First-principles data

Compound; Case; Theory; Remark; ΔBE(Zn 2p3/2) vs. the substrate peak [eV]; Zn 2p3/2 CLS in the initial-state approximation, relative to the substrate peak [eV]; Final-state contribution to the Zn 2p3/2 core-level shift relative to the substrate peak [eV]
clean surface of InGaZnO4 in the amorphous phase; "surface Zn atom (bonded to 4 O; 1.8 Å below the adsorbate-free surface's top heavy atom) beside intact adsorbed RuCp2, coverage 0.86 per nm²"; r²SCAN ΔSCF on r²SCAN+rVV10 geometries; "its lab check passed, but had no case like this; one small patch, and a learned potential made the glass; a bond of the surface opens"; 0.30; 0.23; 0.07